crystal  space group  case  theory  CQ(⁶⁹Ga) [MHz]  net unpaired spin inside the atomic Voronoi polyhedron [electrons]
wurtzite GaN  -  (Ge_Ga + N_i) complex, charge +1, spin 1/2, about C1 symmetry, nucleus: Ga with 4 N at 1.91 to 1.94 Å, 2.64 Å from the atom with the most spin  PBEsol on HSE06 geometries  27.9  0.017
beta-Ga2O3  No. 12  (Cl_O + Zn_Ga) complex, charge +1, spin 1/2, on the Ga site with 4 O at a mean 1.84 Å and the O site with 3 Ga at a mean 1.91 Å, about C1 symmetry, nucleus: Ga with 4 O at 1.82 to 1.90 Å, 1.9 Å from the atom with the most spin  DD-PBE0 on HSE06 geometries  29.6  -0.004